First-principles data

formula; case; theory; remark; core-level O 1s binding energy (from the vacuum level of the adsorbate-free surface, calibrated to one measured line) [eV]; core-level O 1s binding-energy shift (relative to the substrate's own line) [eV]; final-state (screening) part of the O 1s shift (relative to the substrate's own line) [eV]
α-cristobalite SiO2(101) slab with single (Q3) silanols at a coverage of 4.9 nm⁻²; "O atom (in C9H17HfN2O3; bonded to O and C; accepting an H bond from O) of the adsorbed product of the step O-Hf(C5H5)(NMe2)2* + O3 → O-Hf(NMe2)2(C5H5O3)* (earlier: HfCp(NMe2)3 binds at O-H and loses NMe2 as HNMe2), 0.61 nm⁻² coverage"; r2SCAN ΔSCF on r2SCAN+rVV10 geometries; "its lab check passed, but had no case like this; the product may have lower forms; less sure, as electrons probably drifted into a level that the hole pulls down"; 539.15; 1.18; -0.68